DFT results

AlCuDy [P-62m, No. 189] was studied in PBEsol+SOC, where its DOS near EF (about ±0.2 eV) equals 2.716 states/eV per atom, its maximum atom-resolved spin moment equals 4.590 Bohr magnetons and its maximum absolute m_orb over all atomic sites equals 2.910 Bohr magnetons.
Within r2SCAN, a (11-20) thin film of ScLaSe2 (thickness: approx. 12 Å, indexing: ordered cell) is found to have a DOS near EF (about ±0.2 eV) of 0.501 states/eV per atom.